Calculated properties

Task: estimate the DFT (r2SCAN) result for an O atom (bonded to 1 In, 1 Ga and 1 Zn; to 1 In and 2 Ga without the defect; 3.88 Å from the defect) at interstitial H (charge +1; as a hydroxyl; nearest metals Ga at 2.4 Å, Ga at 2.5 Å, Zn at 2.9 Å, Zn at 3.1 Å and Ga at 3.2 Å) in low-density non-crystalline InGaZnO4 (mass density 5.24 g/cm³) (remark: such values missed their lab check; a learned potential made the glass).
Answer: NQCC C_Q for ¹⁷O 3.16 MHz and asymmetry parameter η of the electric field gradient tensor 0.77